[transition-state theory on rev-vdW-DF2//r2SCAN+rVV10] otherwise H-covered Ge(110), reaction SiH2CH3* → SiH* + CH4(g) (elimination from an adsorbed fragment; the group's CH3 leaves with one of its own H atoms) at two bonded surface atoms (Ge-SiH2CH3 and Ge-H), 1.36 nm² cell (remark: not checked against measurements): log10(k/s⁻¹) from the start of the reaction path at 300 °C = -8.9, log10(k/s⁻¹) from the start of the reaction path at 400 °C = -5.6, log10(k/s⁻¹) from the start of the reaction path at 500 °C = -3.1
[optB88-vdW//rev-vdW-DF2] reaction NO* → N* + O* on the N/Ti-terminated TiN(100) surface (remark: the same calculation in rev-vdW-DF2 missed its lab check): barrier height from the adsorbed reactant to the transition state = 0.92 eV
[r2SCAN on HSE06 geometries] wurtzite aluminium nitride (space group P63mc, #186), chlorine incorporated on the nitrogen sublattice (Cl_N), charge -1, spin 1/2, about Cs symmetry, nucleus: Al with 4 N at 1.87 to 1.90 Å, 5.22 Å from the atom with the most spin, mean of 2 alike (remark: the sign means little, as η is near 1): aluminum-27 nuclear quadrupole coupling eQV_zz/h = -2.40 MHz
[r2SCAN on r2SCAN+rVV10 geometries] a-Al2SiO5, reaction Al-O + H2O → Al-OH + H-O of one molecule with one Al-O bond, minimum from a search over such bonds (remark: barely checked against measurements; a learned potential made the glass; probably about 0.2 eV too low, to judge by coupled cluster on molecules; the search is unsure in glasses with a metal; a higher saddle may lie on the way): transition state energy ETS (referenced to the free gas and pristine glass) = -0.99 eV
[rev-vdW-DF2] Br in place of one Ti atom in the top plane of the Ti(0001) surface, Br relaxes off the site (remark: magnetic, but relaxed without spin; metastable, as the impurity lies lower away from the site): z(Br) − z(top atoms of clean surface) = 1.84 Å, Br displacement from the ideal lattice site = 2.31 Å, distance from the bromine atom to its nearest titanium neighbor = 2.61 Å, Bader net atomic charge Q(Br) = -0.71 e, maximum displacement of the host atoms = 0.14 Å
[HSE06] interstitial C near the interface of SiO2 on 4H-SiC(1-100), 0.1 Å into the amorphous SiO2 from interface 1, bonded to 1 C + 1 O + 1 Si at charge +2, bonded to 1 C + 3 Si at charge -2 (remark: one site in one model; includes a wider rearrangement of the stack; this method missed its lab check): Et − Ev (0/-1), a-SiO2 = 5.04 eV, thermodynamic transition level (0/-1), energy below the conduction band minimum of amorphous SiO2 = 2.44 eV
[HSE06-D3(BJ)//r2SCAN+rVV10 with a CCSD(T) cluster correction] Si(100)-(2×1), with one F on each dimer atom, etch step (*Si)2(*SiF)Si• + HCl(g) → (*Si)2(*SiF)SiCl + H(g) (the dangling bond taking Cl from HCl), 1.18 nm² cell (remark: this method missed its lab check on barriers; semilocal DFT tends to lower or remove radicals' barriers): energy barrier from the adsorbed reactants to the transition state = 1.19 eV, transition-state energy relative to the separated reactants = 0.92 eV, transition-state energy relative to the adsorbed products = 0.49 eV, overall Ea (max. rise from any state to a later one, incl. desorption) = 1.19 eV
[r2SCAN+rVV10] polar Pca2₁ ZrO2 with cation-site fractions of 6.25% Ga and 6.25% Ta, zero stress, one Zr28Ga2Ta2O64 special quasirandom structure (SQS): crystal volume per cation-sublattice site = 33.57 Å3, average polar distortion amplitude per anion, measured from the fluorite positions = 0.258 Å
[r2SCAN+rVV10] bare Mo(110), reaction MoO2(acac)2 → C10H13MoO6* + H* (by C-H scission; MoO2(acac)2 = bis(acetylacetonato)dioxomolybdenum) at a full inhibitor layer of aniline (bound by aniline → C6H6N* + ½ H2; 2.6 per nm²), less one molecule per cell,, 1.54 nm² cell: Bader net atomic charge of the reacting Mo at the saddle point = 0.24 e, Bader net atomic charge of the reacting C at the saddle point = -0.20 e, Bader net atomic charge of the reacting H at the saddle point = -0.17 e
[rev-vdW-DF2 on r2SCAN+rVV10 geometries] methylated silica glass (SiCOH) with equal numbers of methyl groups and Si atoms (simulation cell Si22C22O33H66), reaction Si-CH3 + H2O → Si-OH + CH4 of one molecule with one Si-CH3 bond, scission of a representative 1.84 Å bond, with 3 O and 1 C around the attacked silicon and 3 H and 1 Si around the leaving carbon, whose other bonds lie 109°, 111° and 113° from it (remark: barely checked against measurements; the glass is a bond-switching model; probably about 0.2 eV too low, to judge by coupled cluster on molecules): transition state energy ETS (referenced to the free gas and pristine glass) = 1.87 eV, activation energy relative to the molecule's lowest-energy state next to the bond = 1.85 eV
[r2SCAN on r2SCAN+rVV10 geometries] free-standing (112) slab of tetragonal (P42/nmc) ZrO2 with 8 cation layers, indexed with a = 3.6 Å, b = 3.6 Å, c = 5.2 Å, coverage of 4 H2O per 37 Å² on each surface (remark: not checked against measurements; it may have no barrier to the lower form; only metastable): energy with respect to the bulk monoclinic (P21/c) phase and isolated H2O at 0 K = -96.0 meV per cation
[HSE06-D3(BJ)//r2SCAN+rVV10] OH-terminated amorphous HfO2 (6.7 OH nm⁻²), reaction GaMe3 → GaMe2* + Me* (GaMe3 = trimethylgallium), supercell area of 1.19 nm² (remark: r2SCAN+rVV10 missed its lab check on barriers; one patch of a glass that a learned potential made): Ea from the adsorbed state = 0.81 eV, transition-state energy relative to the separated reactants = -0.43 eV
[r2SCAN] nickel monoaluminide (NiAl) (space group Pm-3m, #221), sulfur incorporated on the aluminum sublattice (S_Al) (remark: another form has nearly the same energy): ΔV_rel, 216-site supercell = 0.9 Å3, separation between the defect atom and its nearest Ni neighbour = 2.43 Å, Bader net charge of the sulfur atom forming the defect = -0.77 e
[PBE0-D3(BJ)/SMD//B3LYP-D4] In–O bond cleavage in InF2(H2O)-OIn(OH)2(H2O) (a cluster model of In2O3) by HF together with H3O⁺ in aqueous solution, via initial addition of the incoming ligand to the metal, 1 M etchant as a preformed complex, 3 added explicit waters (remark: this method missed its lab check; the change with temperature is unreliable; rough, as its top isn't a saddle; the metal has fewer neighbors than in many solids, so may react far more easily than its film; the metal may hold too few waters; ωB97M-V's barriers on metals are below measured ones; forms with a further bridge, which can be much lower, were left out): log10 of the reaction rate per bond in 1/s from the Eyring equation at 80 °C with the preassociated etchant complex at 1 M = 5.6
[HISS] indium gallium zinc oxide (InGaZnO4) (space group P2/m, #10), phosphorus incorporated on the oxygen sublattice (P_O), with an ordered cation distribution, O site with local environment 2 Ga + 2 Zn, mean neighbour distance 2.03 Å, net spin moment 1 μB when the charge is 0 and 0 μB when it is -1, in a metastable geometry when it is -1 (remark: one charge is never the lowest (negative U); this method missed its lab check): transition level ε(0/-) measured from the VBM = 3.11 eV, transition level ε(0/-) measured down from the CBM = 0.94 eV
[B2GP-PLYP-D3(BJ)//ωB97X-D3(BJ)] gaseous NiCl(NH2)⁺, doublet, cation of: amidochloronickel (remark: a ground state's spin is unsure): relative electronic energy of the quartet state (doublet = 0) = 0.01 eV
[PBE0-D3(BJ)//ωB97X-D3(BJ)] gas-phase dissociative ionization e⁻ + ZrCl3(StBu) → ZrCl2(StBu)⁺ + Cl + 2 e⁻ (remark: not checked against measurements): thermodynamic energy threshold E_thr at 0 K = 11.49 eV
[PBEsol] polar orthorhombic (Pca21) Hf0.5Zr0.5O2 with Al on 12.5% of the cation sites and compensating vacancies on 3.12% of the O sites, stress-free, one quasi-random Hf14Zr14Al4O62 cell (remark: not checked against measurements; a more distorted form of the stress-free polar phase is lower; uncertain, as one strain is very soft): arithmetic mean of the Voigt and Reuss bulk moduli = 167 GPa, shear modulus G (VRH) = 56 GPa
[PBEsol] Mg-doped polar orthorhombic HfO2 (Pca2₁) with Mg on 3.12% of cation sites and charge-compensating vacancies on 1.56% of O sites, single-domain (001) epitaxial film at -1% in-plane biaxial strain, single Hf31MgO63 SQS, 1 ∥ long axis, 3 ∥ polarization defined relative to the fluorite phase (remark: not checked against measurements): effective piezoelectric coefficient d33,f of a clamped film along the film normal = -2.23 pm/V
[RPBE at r2SCAN's lattice] α-aluminum(III) oxide, hafnium–hydrogen complex (Hf_Al–H_i), C1-symmetric defect with net charge -2: H–Al bond length at the defect = 1.642 Å
[PBEsol] wz-AlN with a cation-site Gd concentration of 33.3%, film orientation (0001), -2% biaxial strain, Al32Gd16N48 simulation cell, one quasi-random structure (remark: not checked against measurements): cell parameter a = 3.287 Å, c = 5.331 Å
[r2SCAN+rVV10] amorphous Si3N4 with 4.3 NH2 and 4.3 NH per nm², reaction N-H* + HfCl4 → N-HfCl3* + HCl at a full inhibitor layer of acetic acid (bound by AcOH + NH2* → C2H3O2* + NH3; 4.3 per nm²), less one molecule per cell,, 1.16 nm² cell (remark: one patch of a glass that a learned potential made; the slab has a lower form): reacting Hf-N distance at the transition state = 2.07 Å, reacting N-H distance at the transition state = 1.95 Å, reacting Hf-Cl distance at the transition state = 2.93 Å, reacting H-Cl distance at the transition state = 1.32 Å
[HSE06] Ge dangling bond backed by two Si and one Ge near the interface of SiO2 on relaxed Si0.5Ge0.5(001), 0.5 Å into the Si0.5Ge0.5 from interface 2, total charge 0, reaction: Ge• + H2 → Ge-H + H (remark: one path at one site in one model; the released atom ends up bonded, not free; the reactants have a lower arrangement; this method missed its lab check): initial-state energy relative to the isolated neutral dangling bond and gas-phase H2 = 0.74 eV
[transition-state theory on rev-vdW-DF2//r2SCAN+rVV10] amorphous SiO2 with 4.1 OH per nm², reaction [C4H10O3P]* + Ru(dmbd)(CO)3 → [C4H10O3P]Ru(dmbd)(CO)2* + CO (Ru(dmbd)(CO)3 = tricarbonyl(2,3-dimethylbutadiene)ruthenium) at a full inhibitor layer of butylphosphonic acid (bound by BuPO3H2 + OH* → PC4H10O3* + H2O; 3.4 per nm²), 1.45 nm² cell, gas at 10 Pa (remark: not checked against measurements; an unconfirmed saddle; one patch of a glass that a learned potential made; the slab has a lower form; with estimated vibrations): log10 of the site-normalised net rate (s⁻¹) at 150 °C, parallel reactions not considered = -13.4, log10 of the site-normalised net rate (s⁻¹) at 250 °C, parallel reactions not considered = -11.1, log10 of the site-normalised net rate (s⁻¹) at 350 °C, parallel reactions not considered = -9.5
[transition-state theory with Eckart tunneling on PW6B95-D3(BJ)//ωB97X-D3(BJ)] CrO2Cl2 + SiH4 → CrO2(SiH3)Cl + HCl (silylation, gas phase) (remark: not checked against measurements; a lower saddle may exist): log₁₀ of the second-order rate constant (cm³ molecule⁻¹ s⁻¹) in the infinite-pressure limit at 100 °C = -34.9, log₁₀ of the second-order rate constant (cm³ molecule⁻¹ s⁻¹) in the infinite-pressure limit at 200 °C = -30.3, log₁₀ of the second-order rate constant (cm³ molecule⁻¹ s⁻¹) in the infinite-pressure limit at 300 °C = -27.2, log₁₀ of the second-order rate constant (cm³ molecule⁻¹ s⁻¹) in the infinite-pressure limit at 400 °C = -25.0
[rev-vdW-DF2] SiClI3 on the Si-terminated IrSi(011) surface (axes b < a < c) (remark: some starts fell apart, so it may be short-lived): change in zero-point vibrational energy (ZPVE) upon adsorption = 0.01 eV, Bader charge on the adsorbate (net) = 0.07 e, Δφ on adsorption at 1.57 nm² per adsorbate = -0.32 eV, largest harmonic frequency of the adsorbed species = 522 cm-1
[PBEsol] 8-formula-unit SrTiO3 perovskite supercell with 6 Ba substituted for Sr, space group Cm, single quasi-random configuration, relaxed stress-free cell (remark: not checked against measurements): frequency of the lowest optical mode at Γ in the 40-atom cell without LO-TO splitting = 95 cm-1, frequency of the highest zone-center optical mode (40 atoms per cell, no LO/TO splitting) = 784 cm-1
[r2SCAN-D4//ωB97X-D3(BJ)] gas-phase negative ion formation via e⁻ + ClNO → NCl⁻ + O (remark: not checked against measurements): thermodynamic energy threshold E_thr at 0 K = 4.80 eV
[ωB97M-V//PBE0-D3(BJ)] gas-phase reaction [ZrEt4]2 → 2 ZrEt4 (remark: not checked against measurements): dissociation enthalpy at 298 K = 80.8 kJ/mol, ΔG_rxn at 298 K and 1 bar = -8 kJ/mol, ΔG_rxn at 500 K and 1 bar = -62 kJ/mol, ΔG_rxn at 700 K and 1 bar = -114 kJ/mol
[harmonic transition-state theory on RPBE//rev-vdW-DF2] cyclo[C(CH2)CCHCHCH]_ads → cyclo[C(CH)CCHCHCH]_ads + H_ads at the platinum (111) surface: log₁₀ of the forward rate constant kf (s⁻¹) at 200 °C = 5.6, log₁₀ of the forward rate constant kf (s⁻¹) at 300 °C = 7.0, log₁₀ of the forward rate constant kf (s⁻¹) at 400 °C = 8.0, log10 of the backward rate constant in site⁻¹ s⁻¹ at 300 °C and unit coverages = 6.8
[r2SCAN] LuHCl (space group R-3m, #166), r2SCAN-relaxed structure (remark: without dispersion, so weakly bound layers or chains may lie too far apart): product of bulk resistivity and electron mean free path for current along a, with constant mean free path = 55.0 ×10⁻¹⁶ Ω m², resistivity–mean free path product for transport along c, constant-λ approximation = 1290 ×10⁻¹⁶ Ω m², product of bulk resistivity and electron mean free path ρ0λ (constant λ, conductivity averaged over directions) = 80.8 ×10⁻¹⁶ Ω m²
[r2SCAN] amorphous oxide of In and Zn in the atomic ratio 2:1, O atom (bonded to 4 In; 2.48 Å from the defect) at an O vacancy holding one H (charge -1; as H on metal; the missing O was bonded to 3 In; nearest metals In at 2.0 Å, In at 2.0 Å, In at 2.2 Å, In at 3.3 Å and In at 3.8 Å) (remark: not checked against measurements; a learned potential made the glass; the structure isn't a minimum in HSE06; it may ionize in a larger cell; metals trap two of the electrons, and in HSE06 such forms are almost never as stable as charge +1; includes a lasting rearrangement of the glass; without the cell's charged background, about 0.2 eV higher per unit of positive charge; with the core hole its sign may differ): ΔEB(O 1s, initial state) with respect to the pristine-film O average = 0.08 eV, ΔEB(O 1s, initial state) with respect to the same site in the defect-free cell = 0.20 eV